First-principles data

Ta migration along the Ti-terminated Ir(111)/TiN(111) coincidence interface, matched at 16:13 surface cells, rotated by 13.9°, TiN strained by 0.8% and 0.8% by r2SCAN meta-GGA (remark: this method missed its lab check; an idealized interface; metastable, as the host can rebuild around the defect) -> energy of the Ta–vacancy pair on the Ir lattice sites above the Ta ground-state configuration there 0.92 eV